First-principles data

## CuI2Na (I-42d)
r2SCAN results
density ρ: 4.09 g/cm3
ΔE vs. competing phases: 68 meV/atom
cohesive energy: 2.65 eV atom⁻¹

## TaMo2N3 (Pmn21)
PBE results
density ρ: 11.02 g/cm3
ΔE vs. competing phases: 21 meV/atom
cohesive energy: 6.73 eV atom⁻¹
density of states at the Fermi level: 0.27 per eV per atom

## IrS6Sn2Tl (P6_3/mcm)
PBE results
density ρ: 4.82 g/cm3
ΔE vs. competing phases: -100 meV/atom
cohesive energy: 3.91 eV atom⁻¹

## CoCuKSe2 (Cccm)
r2SCAN+rVV10 results
density ρ: 4.96 g/cm3
ΔE vs. competing phases: -14 meV/atom
cohesive energy: 3.74 eV atom⁻¹

## BiFe2O5Rb (Cmc2_1)
r2SCAN+rVV10 results
density ρ: 5.99 g/cm3
ΔE vs. competing phases: 31 meV/atom
cohesive energy: 4.69 eV atom⁻¹

## FeHO2 (R3m)
r2SCAN+rVV10 results
density ρ: 3.99 g/cm3
ΔE vs. competing phases: 67 meV/atom
cohesive energy: 4.66 eV atom⁻¹
observed: FeHO2 (goethite, Pnma): density 4.37 g/cm³ (mineral specific gravity)

## AlO3Y (R-3c)
r2SCAN results
density ρ: 5.39 g/cm3
cohesive energy: 6.86 eV atom⁻¹
observed: AlO3Y (Pnma): density 5.37 g/cm³ (298 K, Ce-activated)

## Nb4SiTe4 (Ibam)
r2SCAN+rVV10 results
density ρ: 6.36 g/cm3
ΔE vs. competing phases: -97 meV/atom
cohesive energy: 5.37 eV atom⁻¹
density of states at the Fermi level: 0.12 per eV per atom

## InMgSc (P3m1), no spin
r2SCAN results
density ρ: 4.60 g/cm3
cohesive energy: 3.06 eV atom⁻¹
density of states at the Fermi level: 0.52 per eV per atom

## LiMn3O6 (Immm)
r2SCAN results
density ρ: 4.87 g/cm3
ΔE vs. competing phases: 89 meV/atom
cohesive energy: 4.85 eV atom⁻¹

## Ni3Ta (I4/mmm)
r2SCAN results
density ρ: 12.32 g/cm3
ΔE vs. competing phases: 29 meV/atom
cohesive energy: 5.79 eV atom⁻¹
density of states at the Fermi level: 0.28 per eV per atom

## FeOsSi2V4 (Pm)
r2SCAN results
density ρ: 8.39 g/cm3
ΔE vs. competing phases: 55 meV/atom
cohesive energy: 5.59 eV atom⁻¹
density of states at the Fermi level: 0.59 per eV per atom